First-principles data

Q: What does DFT-PBEsol give for tetragonal CsKAgAuCl6 in P42/mmc, No. 131?
A: The density is 4.427 g/cm^3, the avg. NN distance r_NN is 2.723 Å, the cell parameter a is 7.161 Å, the cell parameter along the c axis is 10.09 Å and the mean bond length between the Au site and its 6 nearest neighbours is 2.509 Å.

Task: estimate the DFT (LDA) result for rhombohedral Ru4GeSi3 in R3, No. 146.
Answer: density 8.937 g/cm^3, avg. NN distance r_NN 2.386 Å, cell parameter a 6.630 Å, cell parameter along the c axis 8.217 Å and mean bond length between the Ru site and its 13 nearest neighbours 2.693 Å